We ran RPBE//r²SCAN+rVV10 on the ligand transfer O* + COF2 → O-COF* + F*, which hands F to a top Al atom (originally bonded to 3 O) on clean α-Al$_{2}$O$_{3}$(0001) surface (cell area 1.37 nm²) (remark: not checked against measurements; a barrierless path may exist; a higher saddle may lie on the way; the saddle covers only a later part of the step; the saddle covers only part of the step) and found that its reverse barrier is 1.49 eV.

When the etch step (*N)2(*NH)SiF + HF(g) + H2O(g) → (*N)(*NH)SiF2 + *NH + H2O(g) (HF breaking the Si-N back bond (to *N), with H2O as the proton's relay) on β-Si3N4(0001) with 6.0 NH2 and 6.0 NH per nm² (1.50 nm² cell) is calculated with ωB97M-V//r²SCAN+rVV10 (remark: r2SCAN+rVV10 missed its lab check on barriers; a barrierless path may exist; a higher saddle may lie on the way; the saddle covers only a later part of the step; the saddle covers only part of the step), the reverse activation barrier relative to the adsorbed products is 0.37 eV.